Relaxed structures from a DFT study of these cases:
- an O vacancy with added H near the interface of amorphous Al2O3 on amorphous SiO2
- an O vacancy near the interface of amorphous Al2O3 on amorphous SiO2

They can include metastable forms and reference structures, such as a clean host or a free molecule. Learned potentials proposed many of the starting structures, and made any amorphous part.

A periodic cell (Al52HO147Si35, charge +1), relaxed in HSE06:
235
Lattice="11 0 0 0 11 0 0 0 24.3453" pbc="T T T"
Al 5.431 1.036 0.088
Al 2.51 2.841 0.08
O 0.969 2.013 0.271
O 3.043 6.094 0.33
Si 7.082 7.456 0.281
O 3.995 8.904 0.269
O 4.116 2.144 0.464
Si 8.866 5.219 0.464
Al 5.976 4.843 0.607
O 2.216 10.566 0.645
Al 0.536 0.376 0.861
Al 10.539 2.904 0.863
O 7.632 4.403 1.191
O 6.028 6.575 1.203
Al 9.865 7.781 1.184
O 8.102 8.341 1.237
O 9.71 1.426 1.284
Al 3.736 10.22 1.541
O 1.832 8.106 1.564
O 5.177 0.223 1.708
O 9.531 6.087 1.702
O 2.583 3.511 1.757
Al 2.395 6.444 1.887
Al 4.166 2.908 2.145
O 5.415 4.082 2.07
O 10.89 3.605 2.442
Al 8.573 1.283 2.595
O 10.539 8.509 2.578
O 0.564 10.889 2.6
Al 7.474 9.111 2.82
Al 1.26 9.23 2.843
O 7.555 10.857 2.783
O 1.218 5.592 2.904
Al 5.412 6.813 2.93
Al 7.114 4.14 3.017
O 5.899 8.456 3.038
O 7.128 2.284 3.07
Al 10.301 5.197 3.058
O 3.069 9.935 3.136
Al 5.961 0.876 3.235
Al 1.533 3.744 3.156
O 3.654 6.568 3.199
O 4.396 1.968 3.62
O 8.732 4.448 3.74
O 6.273 5.586 3.919
Al 0.303 0.896 3.994
O 9.61 1.442 4.037
O 1.538 2.113 4.056
O 8.472 8.421 4.083
Al 10.247 7.978 4.304
O 2.818 4.114 4.362
O 10.262 6.243 4.486
O 1.014 8.555 4.469
Al 3.885 10.325 4.641
Al 3.016 5.801 4.735
O 5.582 10.843 4.659
Al 3.132 2.391 4.978
Al 9.38 2.426 5.486
Al 9.153 5.145 5.454
O 0.274 10.877 5.479
O 3.023 0.571 5.577
O 10.652 3.627 5.626
O 3.558 8.848 5.59
Al 6.177 5.913 5.736
Al 7.791 8.171 5.707
O 4.346 5.769 5.846
O 7.942 6.386 5.861
Al 1.885 8.364 5.94
O 8.273 3.63 6.119
O 1.943 6.614 6.113
O 7.974 9.97 6.13
O 6.066 7.716 6.166
O 9.959 8.418 6.178
Al 6.512 10.998 6.214
Al 9.704 10.389 6.422
Al 1.646 0.166 6.567
O 9.549 1.192 6.724
O 6.565 1.613 6.655
O 3.401 3.044 6.688
Al 4.702 8.53 6.876
O 6.011 4.541 6.973
Al 7.022 3.145 7.188
O 9.954 5.568 7.162
O 5.58 9.992 7.25
Al 10.725 4.022 7.33
Al 4.281 4.574 7.262
O 1.698 9.539 7.341
Al 10.052 7.253 7.541
O 1.28 1.432 7.716
O 1.376 4.281 7.789
Al 1.841 5.969 7.815
O 10.073 10.403 8.199
Al 10.558 1.19 8.297
Al 2.433 2.863 8.257
O 3.508 5.875 8.348
O 10 2.905 8.534
H 7.565 5.668 8.483
O 0.59 7.11 8.457
O 3.968 8.759 8.508
O 8.816 8.003 8.603
O 7.229 3.209 9.001
O 4.182 3.618 8.98
Al 2.415 9.395 9.014
Al 5.652 9.645 8.99
Al 8.855 9.665 9.237
Al 7.55 6.972 9.311
O 7.286 10.441 9.293
O 5.018 0.162 9.706
O 6.16 8.022 9.684
Al 8.813 3.056 9.826
Al 5.723 3.674 9.866
O 1.873 2.746 9.959
O 2.44 10.863 9.981
O 10.897 0.937 10.178
Al 3.66 5.378 10.162
O 1.737 5.483 10.212
Al 0.714 6.93 10.263
Al 6.616 0.702 10.448
O 5.53 5.299 10.445
O 1.893 8.276 10.358
O 8.405 1.431 10.615
Al 1.616 1.246 10.839
O 9.691 4.058 10.937
O 9.341 9.937 10.869
O 5.924 2.421 11.136
O 7.759 6.727 11.051
O 3.973 6.912 11.139
O 10.291 7.28 11.11
Al 4.015 10.836 11.113
Si 9.666 0.45 11.16
Al 5.828 6.986 11.242
Al 1.5 3.965 11.299
O 3.295 4.147 11.707
Si 2.924 8.026 11.669
O 3.697 9.358 11.937
O 5.878 10.93 11.901
O 3.094 1.013 12.057
Si 9.014 7.098 12.063
O 0.898 2.338 12.212
O 7.586 3.956 12.304
Si 9.161 4.314 12.457
O 0.872 4.958 12.609
O 9.984 0.741 12.693
Si 6.406 2.963 12.657
O 1.967 7.385 12.777
O 6.01 7.72 12.816
O 9.242 5.805 13
O 8.552 8.265 13.073
Si 10.741 2.032 13.35
Si 3.669 4.026 13.307
O 5.275 3.852 13.372
Si 6.106 0.226 13.483
O 6.88 1.669 13.501
O 9.761 3.277 13.509
Si 1.612 5.991 13.575
Si 3.232 1.107 13.701
Si 7.086 8.387 13.803
O 3.08 2.684 14.018
O 4.66 0.51 14.136
O 3.04 5.315 14.05
O 6.872 9.99 14.115
O 2.13 0.185 14.411
O 0.652 6.419 14.764
O 0.122 1.653 14.851
O 7.08 7.707 15.262
Si 1.071 0.573 15.582
O 0.279 10.303 16.124
Si 10.993 6.482 16.219
O 9.806 5.398 16.421
O 10.363 7.948 16.48
O 1.859 1.266 16.777
Si 6.887 7.801 16.862
O 5.422 7.237 17.246
O 1.172 6.191 17.262
Si 10.719 9.305 17.27
O 7.116 9.374 17.316
O 8.165 1.147 17.575
O 7.818 6.685 17.562
O 1.701 3.656 17.709
Si 8.857 5.474 17.741
O 8.213 3.971 17.922
O 3.206 8.207 17.904
O 9.477 9.961 18.036
Si 1.894 2.124 18.125
Si 7.99 10.555 18.068
Si 1.891 5.16 18.253
O 3.453 5.59 18.253
Si 4.239 7.019 18.294
O 0.755 8.981 18.446
Si 8.04 2.481 18.56
O 3.332 1.925 18.837
O 9.78 6.003 18.968
Si 2.252 8.92 18.983
O 0.794 1.534 19.186
O 6.563 2.26 19.216
O 2.751 10.412 19.221
O 7.334 10.747 19.548
O 1.149 5.196 19.7
O 9.103 2.387 19.805
O 4.727 7.176 19.848
Si 3.389 0.707 19.904
Si 6.389 0.933 20.145
O 4.895 0.384 20.244
Si 10.7 5.681 20.259
O 2.36 8.047 20.341
Si 0.854 1.3 20.808
O 9.759 4.647 21.057
Si 3.696 7.482 21.07
O 2.434 1.106 21.173
Si 9.662 3.071 21.175
O 0.011 0.07 21.413
O 0.006 6.785 21.362
O 0.177 2.589 21.484
O 6.709 1.337 21.648
O 3.416 6.215 22.007
O 4.329 8.668 21.976
O 9.889 8.903 22.123
O 8.723 2.722 22.435
Si 10.996 7.807 22.583
Si 10.104 10.417 22.593
O 8.683 0.134 22.794
Si 7.79 1.467 22.811
O 1.48 8.388 22.874
O 2.591 3.989 23.185
Si 3.516 5.293 23.334
Si 4.986 9.214 23.309
O 5.128 10.783 23.319
O 5.074 4.849 23.535
O 6.368 8.413 23.594
O 7.972 6.282 23.922
O 10.5 7.28 24.033
O 10.789 10.336 24.06
O 6.995 1.706 24.196
O 9.936 4.212 24.256
Al 2.169 8.871 24.333

A periodic cell (Al52HO147Si35, net moment 1 μB), relaxed in HSE06:
235
Lattice="11 0 0 0 11 0 0 0 24.3453" pbc="T T T"
Al 2.111 8.896 0.016
Al 5.406 1.038 0.107
Al 2.472 2.829 0.109
O 0.928 2.004 0.293
Si 7.044 7.429 0.317
O 3.945 8.906 0.289
O 3.021 6.07 0.359
O 4.086 2.142 0.481
Si 8.816 5.185 0.482
Al 5.932 4.815 0.633
O 2.185 10.581 0.685
Al 0.494 0.377 0.923
Al 10.497 2.881 0.896
O 7.585 4.378 1.214
O 5.988 6.539 1.222
Al 9.832 7.744 1.211
O 9.686 1.392 1.323
O 8.075 8.309 1.261
O 1.781 8.094 1.573
Al 3.708 10.215 1.57
O 5.149 0.222 1.719
O 9.496 6.045 1.715
O 2.539 3.481 1.787
Al 2.352 6.432 1.909
O 5.36 4.077 2.099
Al 4.126 2.888 2.176
O 10.838 3.574 2.472
Al 8.539 1.252 2.635
O 10.502 8.477 2.602
O 0.514 10.878 2.654
O 7.531 10.821 2.816
O 1.163 5.567 2.895
Al 7.437 9.073 2.852
Al 1.214 9.214 2.873
O 7.082 2.261 3.003
Al 7.069 4.111 3.043
Al 5.378 6.771 2.964
O 5.861 8.415 3.01
Al 10.237 5.155 3.095
O 3.012 9.903 3.143
Al 1.486 3.729 3.184
O 3.615 6.541 3.221
Al 5.926 0.865 3.268
O 4.361 1.951 3.648
O 8.672 4.4 3.79
O 6.245 5.552 3.956
Al 0.238 0.897 4.053
O 9.54 1.419 4.093
O 1.492 2.099 4.082
O 8.429 8.341 4.094
Al 10.216 7.936 4.334
O 2.768 4.096 4.388
O 10.221 6.198 4.514
O 0.977 8.534 4.495
O 5.509 10.717 4.576
Al 3.816 10.278 4.651
Al 2.998 5.779 4.768
Al 3.088 2.367 5.006
Al 9.13 5.086 5.521
O 0.232 10.866 5.521
O 2.977 0.539 5.582
Al 9.213 2.368 5.57
O 10.541 3.574 5.642
O 3.523 8.798 5.591
Al 7.788 8.111 5.739
Al 6.163 5.865 5.799
O 4.347 5.698 5.851
O 7.917 6.333 5.915
O 6.794 1.589 5.956
Al 1.852 8.337 5.969
O 1.921 6.582 6.102
O 7.98 9.909 6.112
Al 6.529 10.919 6.056
O 6.04 7.694 6.151
O 9.939 8.377 6.187
O 8.234 3.646 6.286
Al 9.686 10.37 6.479
Al 1.609 0.157 6.603
O 3.399 2.992 6.709
O 9.503 1.163 6.813
Al 4.697 8.542 6.868
Al 6.856 2.921 7.048
O 5.971 4.457 7.072
O 9.964 5.556 7.199
O 5.556 10.041 7.167
Al 10.701 3.983 7.34
Al 4.219 4.562 7.291
O 1.693 9.528 7.353
Al 10.035 7.244 7.574
O 1.25 1.425 7.744
O 1.369 4.26 7.755
Al 1.803 5.955 7.82
O 10.082 10.363 8.243
Al 2.4 2.853 8.307
O 3.472 5.922 8.316
Al 10.527 1.181 8.373
O 0.593 7.139 8.438
O 3.99 8.791 8.489
O 10.04 2.919 8.596
O 8.793 7.995 8.611
O 6.572 2.38 8.698
Al 5.666 9.713 8.94
O 4.05 3.686 9.011
Al 2.443 9.425 9.021
O 7.284 10.54 9.127
Al 7.465 6.918 9.194
Al 8.795 9.672 9.252
O 4.958 0.226 9.551
H 7.863 4.307 9.574
Al 5.771 3.684 9.657
O 6.191 8.108 9.676
Al 6.584 1.014 10.037
O 1.799 2.748 9.999
Al 8.996 3.253 9.988
O 2.43 10.888 9.978
Al 3.65 5.329 10.123
O 10.895 0.911 10.235
O 1.697 5.491 10.188
Al 0.733 6.965 10.237
O 5.56 5.336 10.259
O 1.923 8.289 10.348
O 8.441 1.569 10.503
Al 1.615 1.239 10.884
O 9.206 10.014 10.89
O 7.768 6.692 10.968
Al 4.102 10.904 11.047
Si 9.578 0.525 11.15
O 5.973 2.61 11.07
O 10.174 3.979 11.12
O 3.989 6.883 11.101
O 10.298 7.308 11.062
Al 5.833 7.002 11.155
Al 1.369 3.991 11.3
Si 2.995 8.048 11.626
O 5.921 0.121 11.688
O 3.28 4.19 11.666
O 3.804 9.375 11.814
O 3.14 1.034 12.024
Si 9.008 7.09 11.988
O 7.895 3.877 12.203
O 0.946 2.257 12.335
Si 6.542 3.087 12.537
Si 9.429 4.326 12.557
O 9.829 0.853 12.693
O 0.945 5.007 12.683
O 6.013 7.728 12.735
O 2.062 7.453 12.789
O 9.314 5.848 12.982
O 8.554 8.248 13.008
Si 3.807 4.112 13.214
O 5.439 4.064 13.216
Si 6.179 0.319 13.275
O 6.907 1.777 13.416
Si 10.744 1.988 13.417
Si 3.348 1.172 13.65
Si 1.738 6.051 13.585
O 9.937 3.346 13.708
Si 7.082 8.441 13.69
O 6.938 10.061 13.893
O 4.756 0.499 14.019
O 3.312 2.754 13.971
O 3.177 5.378 14.015
O 2.267 0.292 14.446
O 0.791 6.481 14.795
O 0.061 1.458 14.89
O 7.018 7.812 15.183
Si 1.169 0.545 15.602
Si 0.059 6.504 16.209
O 0.548 10.188 16.161
O 9.888 5.397 16.4
O 10.38 7.948 16.485
O 1.838 1.337 16.807
Si 6.909 7.851 16.786
O 1.211 6.245 17.292
O 5.46 7.316 17.277
Si 10.797 9.289 17.27
O 7.192 9.409 17.253
O 7.852 6.701 17.425
O 8.185 1.197 17.527
Si 8.886 5.5 17.68
O 1.749 3.712 17.758
O 8.218 4.006 17.884
O 9.558 10.056 17.936
O 3.248 8.289 17.968
Si 8.05 10.597 17.996
Si 1.907 2.174 18.159
Si 1.927 5.221 18.285
O 3.488 5.659 18.282
Si 4.28 7.088 18.327
Si 8.053 2.515 18.526
O 0.738 8.918 18.517
O 3.352 1.931 18.842
O 9.767 6.035 18.939
Si 2.24 8.929 19.048
O 0.816 1.612 19.243
O 6.588 2.266 19.206
O 2.659 10.441 19.328
O 7.382 10.753 19.477
O 1.158 5.267 19.717
O 9.126 2.425 19.762
Si 3.395 0.73 19.927
O 4.761 7.203 19.888
Si 6.411 0.906 20.092
O 4.911 0.352 20.166
Si 10.69 5.735 20.236
O 2.37 8.021 20.377
Si 0.883 1.341 20.859
O 9.781 4.675 21.029
Si 3.708 7.471 21.104
O 2.479 1.204 21.206
Si 9.63 3.107 21.154
O 10.942 6.85 21.342
O 0.12 0.054 21.458
O 6.714 1.231 21.615
O 0.107 2.569 21.551
O 3.42 6.199 22.03
O 4.315 8.666 22.01
O 9.858 8.958 22.152
O 8.583 2.833 22.346
Si 10.947 7.833 22.598
Si 10.149 10.46 22.623
O 8.788 0.28 22.806
Si 7.765 1.514 22.778
O 1.44 8.386 22.898
O 2.55 3.979 23.209
O 5.105 10.779 23.341
Si 3.49 5.274 23.361
Si 4.956 9.211 23.35
O 5.043 4.812 23.552
O 6.333 8.401 23.64
O 7.93 6.257 23.942
O 10.441 7.279 24.033
O 10.797 10.321 24.101
O 6.951 1.733 24.151
O 9.874 4.165 24.268

A periodic cell (Al52HO147Si35, charge -1), relaxed in HSE06:
235
Lattice="11 0 0 0 11 0 0 0 24.3453" pbc="T T T"
Al 5.451 1.01 0.169
Al 2.516 2.797 0.212
Al 2.195 8.809 0.153
Si 7.081 7.396 0.343
O 0.969 1.998 0.372
O 4.023 9 0.373
Si 8.84 5.173 0.498
O 3.211 5.996 0.483
O 4.088 2.049 0.568
Al 5.958 4.853 0.728
O 1.732 10.268 0.934
Al 0.339 0.38 0.971
Al 10.605 2.961 0.964
Al 9.899 7.753 1.167
O 8.158 8.356 1.154
O 7.633 4.362 1.257
O 9.7 1.542 1.396
O 6.137 6.54 1.379
O 9.539 6.064 1.72
O 1.904 7.931 1.657
O 5.355 0.225 1.786
O 2.584 3.449 1.901
Al 4.506 9.687 1.999
O 5.394 3.973 2.101
Al 2.611 6.408 2.052
Al 4.156 2.802 2.256
O 10.991 3.758 2.511
O 10.569 8.572 2.493
O 5.866 8.669 2.58
Al 8.592 1.334 2.703
Al 7.589 9.176 2.683
Al 1.356 9.388 2.667
O 0.449 0.013 2.767
O 7.672 10.871 2.891
O 7.117 2.276 3.093
Al 7.029 4.087 3.065
Al 10.098 5.133 3.144
O 3.209 9.87 3.165
O 1.581 5.615 3.28
O 3.836 6.672 3.329
Al 5.566 6.996 3.318
Al 5.972 0.91 3.386
Al 1.617 3.78 3.352
O 4.408 1.916 3.755
O 8.635 4.394 3.826
O 8.456 8.259 3.895
O 6.239 5.443 3.988
O 9.574 1.518 4.145
Al 0.256 0.966 4.168
Al 10.326 7.989 4.232
O 1.51 2.18 4.274
O 1.045 8.64 4.369
O 3.004 4.061 4.537
O 10.194 6.229 4.482
O 5.521 10.63 4.536
Al 2.93 5.828 4.727
Al 3.829 10.217 4.787
Al 3.142 2.356 5.147
O 5.932 7.719 5.059
Al 9.059 5.11 5.538
Al 7.669 8.086 5.459
Al 9.182 2.354 5.63
O 0.208 10.874 5.58
O 2.995 0.521 5.697
O 10.466 3.589 5.704
O 3.489 8.725 5.665
Al 6.056 5.881 5.763
O 6.679 1.507 5.908
O 7.825 6.378 5.949
Al 1.784 8.34 5.91
O 7.988 9.819 5.936
O 4.226 5.981 6.004
Al 6.537 10.81 6.019
O 1.737 6.584 6.063
O 10.041 8.379 6.117
O 8.169 3.626 6.312
Al 9.659 10.264 6.464
Al 1.579 0.091 6.659
O 9.387 1.082 6.815
O 5.814 4.38 6.834
Al 4.789 8.119 6.789
Al 6.732 2.882 6.943
O 3.288 3.023 6.935
O 5.587 9.766 6.985
O 9.828 5.574 7.194
Al 10.47 3.975 7.41
Al 4.147 4.667 7.422
O 1.619 9.461 7.369
Al 9.871 7.282 7.551
Al 1.546 5.958 7.721
O 1.081 1.344 7.763
O 1.129 4.254 7.819
Al 2.056 2.792 8.243
O 9.872 10.226 8.253
Al 10.343 1.047 8.383
O 3.151 5.908 8.355
O 8.441 7.889 8.39
O 4.003 8.776 8.442
O 0.384 7.09 8.517
Al 6.702 7.116 8.489
O 6.588 2.497 8.63
O 9.945 2.828 8.643
Al 5.538 9.796 8.769
O 7.165 10.707 8.892
Al 2.451 9.316 8.986
O 4.362 4.053 9.178
Al 8.446 9.531 9.199
O 4.852 0.313 9.426
Al 6.101 3.984 9.575
H 7.97 4.292 9.643
O 6.272 5.786 9.618
O 6.31 8.414 9.715
Al 6.494 1.122 9.902
O 2.359 10.787 9.945
O 1.805 2.696 9.996
Al 9.014 3.202 10.099
Al 3.415 5.282 10.119
O 10.805 0.782 10.217
O 1.572 5.423 10.341
Al 0.698 6.952 10.295
O 2.059 8.102 10.274
O 8.381 1.546 10.508
Al 1.552 1.141 10.841
O 8.935 9.945 10.821
Al 4.068 10.865 10.947
O 6.069 2.846 10.986
O 4.238 6.703 10.985
Si 9.451 0.408 11.103
Al 6.222 7.171 11.071
O 10.234 3.944 11.19
O 7.954 6.808 11.182
O 10.476 7.445 11.341
Al 1.294 3.913 11.39
Si 3.201 7.876 11.5
O 5.867 0.253 11.563
O 3.918 9.269 11.629
O 3.242 4.163 11.692
O 3.082 0.927 11.987
O 7.962 3.955 12.246
Si 9.135 7.15 12.184
O 0.889 2.14 12.308
Si 6.581 3.179 12.497
O 9.747 0.737 12.642
Si 9.508 4.338 12.646
O 2.281 7.289 12.69
O 6.093 7.861 12.696
O 0.97 4.877 12.851
O 9.469 5.841 13.126
Si 6.185 0.373 13.154
Si 3.827 4.081 13.214
O 5.458 4.123 13.188
O 6.876 1.837 13.343
O 8.679 8.253 13.283
Si 10.673 1.849 13.379
Si 3.356 1.103 13.597
Si 1.817 6.004 13.604
O 9.922 3.227 13.725
Si 7.131 8.535 13.708
O 7.033 10.172 13.758
O 4.77 0.429 13.93
O 3.368 2.683 13.916
O 3.219 5.3 14.094
O 2.301 0.251 14.455
O 10.992 1.248 14.823
O 0.908 6.609 14.781
O 6.875 7.997 15.223
Si 1.193 0.525 15.592
Si 0.152 6.582 16.188
O 0.695 10.2 16.319
O 9.991 5.46 16.38
O 10.442 8.004 16.502
O 1.809 1.496 16.689
Si 6.923 7.94 16.822
O 1.294 6.314 17.283
O 7.928 6.773 17.328
O 7.235 9.48 17.334
O 5.53 7.359 17.415
Si 10.845 9.308 17.355
O 8.274 1.256 17.524
Si 8.953 5.575 17.632
O 1.779 3.784 17.753
O 8.279 4.08 17.815
O 3.281 8.295 18.049
O 9.604 10.098 17.996
Si 8.104 10.678 18.047
Si 1.901 2.231 18.094
Si 1.959 5.279 18.3
O 3.53 5.684 18.352
Si 4.324 7.109 18.424
Si 8.083 2.602 18.478
O 0.738 8.871 18.618
O 3.341 1.925 18.76
O 9.785 6.103 18.929
O 6.574 2.363 19.061
Si 2.252 8.919 19.118
O 0.805 1.649 19.158
O 2.655 10.444 19.346
O 7.411 10.907 19.512
O 1.154 5.311 19.71
O 9.097 2.537 19.762
Si 3.384 0.761 19.884
Si 6.386 1.067 20.042
O 4.783 7.207 19.992
O 4.917 0.424 20.108
Si 10.696 5.803 20.243
O 2.39 8.021 20.45
Si 0.861 1.42 20.786
O 9.753 4.769 21.044
O 2.454 1.254 21.142
Si 9.65 3.189 21.152
Si 3.716 7.472 21.198
O 0.012 6.908 21.34
O 0.008 0.191 21.367
O 0.171 2.713 21.445
O 6.594 1.59 21.532
O 3.448 6.201 22.134
O 4.282 8.698 22.084
O 9.939 9.013 22.092
O 8.693 2.808 22.386
O 8.533 0.207 22.458
Si 10.011 10.56 22.506
Si 0.018 7.909 22.593
Si 7.699 1.567 22.693
O 1.5 8.433 22.984
O 2.652 3.95 23.311
O 5.267 10.773 23.339
Si 3.598 5.241 23.442
Si 5.006 9.227 23.385
O 5.168 4.827 23.58
O 6.314 8.31 23.65
O 7.963 6.231 23.95
O 10.466 7.304 23.985
O 10.495 10.626 24.015
O 6.967 1.743 24.114
O 9.943 4.195 24.302

A periodic cell (Al52O147Si35, charge +2), relaxed in r2SCAN:
234
Lattice="11 0 0 0 11 0 0 0 24.3453" pbc="T T T"
Al 2.44 8.493 0.044
Al 5.386 1.06 0.108
Al 2.542 2.95 0.081
O 2.93 6.416 0.218
Si 7.192 7.519 0.242
O 1.093 2.001 0.346
Si 8.957 5.26 0.4
O 4.249 8.77 0.401
O 4.107 2.212 0.464
Al 6.037 4.897 0.529
O 2.438 10.38 0.57
Al 0.92 0.263 0.722
Al 10.578 2.909 0.753
O 9.472 1.637 0.955
O 7.691 4.426 1.099
O 6.098 6.633 1.134
Al 9.922 7.791 1.263
O 8.168 8.369 1.28
Al 3.869 10.11 1.6
O 2.687 3.75 1.719
O 9.509 6.09 1.735
O 1.916 8.107 1.714
O 5.17 0.299 1.756
Al 2.414 6.426 1.931
O 5.485 4.123 2.011
Al 4.206 2.979 2.131
Al 8.523 1.307 2.304
O 10.955 3.619 2.354
O 0.659 10.929 2.496
O 10.582 8.481 2.682
O 7.535 10.911 2.718
Al 5.462 6.916 2.834
Al 7.496 9.169 2.829
Al 7.123 4.213 2.9
O 1.19 5.633 2.902
Al 1.285 9.264 2.916
Al 10.333 5.177 3.025
O 5.875 8.58 2.967
Al 1.58 3.816 3.097
O 7.186 2.353 3.155
O 3.739 6.527 3.199
O 3.118 9.958 3.179
Al 5.981 0.934 3.269
O 4.42 2.066 3.628
O 9.639 1.579 3.652
O 8.762 4.3 3.702
Al 0.28 1.061 3.791
O 6.413 5.721 3.779
O 1.563 2.2 3.973
O 8.47 8.547 4.162
O 2.809 4.154 4.375
Al 10.253 7.939 4.411
O 10.218 6.151 4.504
O 0.968 8.699 4.606
Al 8.688 2.681 4.747
Al 3.921 10.377 4.68
O 5.611 0.02 4.766
Al 3.19 5.778 4.783
Al 3.116 2.417 4.971
O 0.077 0.216 5.404
O 2.921 0.568 5.526
Al 9.115 5.085 5.532
O 8.152 1.179 5.634
Al 6.294 5.919 5.585
O 3.576 8.841 5.55
O 10.088 3.411 5.729
O 7.601 3.816 5.795
O 4.58 5.509 5.834
Al 7.921 8.146 5.804
O 7.959 6.355 5.95
O 6.102 7.719 5.997
Al 1.931 8.322 5.979
Al 9.438 0.097 6.063
O 2.067 6.559 6.08
O 9.857 8.114 6.221
Al 6.589 0.282 6.331
Al 1.52 0.138 6.485
O 8.066 9.902 6.487
O 3.391 3.007 6.689
Al 4.788 8.552 6.757
O 5.63 10.012 7.158
Al 7.064 3.163 7.329
Al 4.218 4.504 7.341
O 9.789 5.368 7.305
O 1.629 9.526 7.321
Al 10.582 3.805 7.363
O 6.406 1.582 7.483
O 1.364 1.354 7.716
O 1.265 4.139 7.701
O 5.889 4.413 7.718
Al 9.906 7.09 7.654
O 9.915 0.035 7.825
Al 1.75 5.839 7.776
Al 8.643 9.883 8.197
Al 2.426 2.79 8.312
O 3.401 5.812 8.324
O 0.513 6.978 8.438
O 3.982 8.699 8.374
O 10.013 2.67 8.606
O 8.805 8.167 8.611
Al 10.95 1.203 8.765
Al 5.535 9.629 8.905
O 7.588 3.463 9.038
Al 2.436 9.326 8.979
O 3.93 3.567 9.1
O 7.275 10.322 9.176
Al 5.826 3.806 9.496
O 4.94 0.113 9.61
O 6.112 8.254 9.934
O 1.559 2.481 9.952
Al 8.895 2.969 10.04
O 2.445 10.749 10.01
Al 6.557 0.732 10.21
Al 3.588 5.182 10.187
O 1.637 5.32 10.201
Al 7.869 8.441 10.164
Al 0.726 6.826 10.251
O 1.922 8.16 10.28
O 10.91 0.433 10.367
O 5.52 5.239 10.412
O 8.427 1.234 10.531
O 5.97 2.423 10.788
O 8.98 9.64 10.879
Al 1.64 1.034 11.029
O 10.182 3.788 11.025
O 7.866 6.879 11.021
O 3.95 6.77 11.128
Al 4.076 10.727 11.112
Si 9.492 0.106 11.188
Al 5.839 6.888 11.163
O 10.379 7.126 11.233
Al 1.236 3.827 11.28
O 3.141 3.975 11.646
Si 2.925 7.907 11.636
O 5.903 10.914 11.739
O 7.905 3.662 11.812
O 3.695 9.243 11.922
O 3.167 0.907 12.087
Si 9.075 6.941 12.151
Si 6.497 2.949 12.287
O 0.848 2.011 12.359
Si 9.406 4.101 12.465
O 9.782 0.464 12.719
O 0.801 4.775 12.726
O 1.908 7.242 12.688
O 6.095 7.642 12.765
O 5.405 3.913 12.991
O 9.161 5.57 12.998
O 6.903 1.695 13.233
Si 3.761 3.969 13.162
O 8.668 8.074 13.218
Si 6.212 0.208 13.318
Si 10.628 1.688 13.415
O 9.718 3.009 13.575
Si 1.624 5.871 13.573
Si 3.377 1.055 13.733
Si 7.138 8.334 13.78
O 3.114 5.248 13.931
O 7.043 9.983 13.895
O 3.344 2.643 14.005
O 4.804 0.396 14.078
O 2.275 0.207 14.517
O 0.707 6.35 14.789
O 10.987 1.274 14.903
O 7.023 7.778 15.278
Si 1.165 0.485 15.674
Si 0.021 6.479 16.24
O 0.607 10.136 16.294
O 9.841 5.391 16.479
O 10.355 7.938 16.486
O 1.812 1.399 16.796
Si 6.896 7.864 16.884
O 1.204 6.272 17.3
O 5.421 7.332 17.271
Si 10.759 9.247 17.344
O 7.148 9.432 17.336
O 8.175 1.211 17.623
O 7.832 6.729 17.556
O 1.75 3.757 17.736
Si 8.869 5.519 17.788
O 8.206 4.027 18.004
O 3.184 8.308 17.96
O 9.523 10.041 17.983
Si 8.023 10.611 18.093
Si 1.892 2.224 18.163
Si 1.92 5.251 18.305
O 3.478 5.695 18.33
Si 4.246 7.134 18.326
Si 8.03 2.528 18.628
O 0.668 8.858 18.611
O 3.332 1.974 18.863
O 9.781 6.07 19.02
Si 2.199 8.974 19.048
O 0.774 1.695 19.24
O 2.615 10.506 19.238
O 6.551 2.283 19.281
O 7.362 10.776 19.584
O 1.167 5.267 19.747
Si 3.365 0.751 19.925
O 9.087 2.418 19.882
O 4.771 7.317 19.869
O 4.872 0.363 20.235
Si 6.375 0.935 20.186
Si 10.713 5.74 20.306
O 2.381 8.151 20.425
Si 0.837 1.35 20.842
O 9.793 4.683 21.102
Si 3.722 7.552 21.082
O 2.428 1.184 21.209
Si 9.629 3.117 21.25
O 0.025 0.048 21.344
O 0.023 6.828 21.431
O 0.108 2.555 21.634
O 6.658 1.327 21.71
O 3.396 6.228 21.922
O 4.348 8.632 22.108
O 9.905 8.932 22.228
O 8.612 2.842 22.482
Si 10.13 10.48 22.585
Si 0.039 7.849 22.657
O 8.709 0.215 22.756
Si 7.771 1.514 22.852
O 1.527 8.397 22.964
O 2.471 4.15 23.245
Si 3.438 5.424 23.304
Si 5.094 9.215 23.371
O 5.095 10.786 23.374
O 6.548 8.514 23.543
O 4.964 4.942 23.588
O 8.051 6.33 23.875
O 10.836 10.48 24.034
O 10.558 7.292 24.116
O 6.95 1.726 24.244
O 10.082 4.314 24.196
